Computed values

Compound & Space group & System & Functional & E$_{surf}$ [J/m^2] \\
\hline
rhombohedral tetraaluminium tricarbide (11$\bar{2}$0) & R$\bar{3}$m, no. 166 & slab thickness = 8.3 Å & r²SCAN & 2.03 \\